Calculated properties

| formula | space group | theory | remark | result |
|---|---|---|---|---|
| Na2AlInH8 | Amm2 | PBEsol | - | shear modulus (Hill average) 6.69 GPa; Young's modulus (Hill average) 17.36 GPa; highest zone-centre vibration of the computed cell 1766 cm⁻¹; energy of mixing from NaInH4 and NaAlH4 in the Cmcm structure 2.089 meV/atom; Poisson's ratio (Hill average) 0.297; longitudinal speed of sound in a polycrystal 3.425 km/s |
| WRh intermetallic | P4/mmm | PET-OMAD-S (machine-learned potential) | without LO-TO splitting | highest zone-center phonon 189 cm⁻¹ |
| CaPd2Pt2Ag intermetallic | Imm2 | PBEsol | - | density 12.02 g/cm³; mean distance to the nearest neighbour 2.782 Å; lattice constant a 5.268 Å; lattice constant b 5.275 Å; lattice constant c 7.469 Å; mean distance from the Ca site to its 16 nearest neighbours 3.127 Å |
| yttrium gallium silicide Y2GaSi2 | Immm | vdW-DF3-opt1 | - | volume 20.1 Å³ per atom |
| NiAuIn2 intermetallic | R3m | r2SCAN | without LO-TO splitting | highest zone-center phonon 216 cm⁻¹ |
| ordered Cd0.25Zn0.75Se0.5S0.25Te0.25 | Cm | PBEsol | - | volume 24.2 Å³ per atom |
| Y2GeS | R-3m | PBEsol | - | volume 22.5 Å³ per atom |
| BaRh2Sn2 intermetallic | I4/mmm | vdW-DF-cx | doubtful: it includes the strain energy of another functional's geometry | formation energy -0.62 eV per atom |